First-principles data

[a learned potential] Si0.45Ta0.33Al0.22O2.06 glass: volumetric mass density = 3.914 g/cc, atomic density (N) = 64.799 atoms/nm³, mean cationic coordination number = 4.395
[DFT (r2SCAN)] amorphous W80La20 (remark: a learned potential made the glass; the alloy has partly unmixed): density d = 13.8 g/cc
[DFT (r2SCAN)] Fe0.77B0.15W0.08 glass (remark: a learned potential made the glass): density d = 8.76 g/cc
[r2SCAN+rVV10] hafnium lanthanum oxynitride glass (Hf0.68La0.32O0.754N0.724) (remark: a learned potential made the glass): volumetric mass density = 8.418 g/cc, Young's modulus = 109.269 GPa, mean cationic coordination number ⟨CN⟩ = 5.699, average nearest-neighbor bond length = 2.248 Å, formation energy = -2.700 eV per atom